Calculated properties

1. C12H7F4I2NO (P-1, No. 2): r2SCAN+rVV10 formation energy -0.26 eV/atom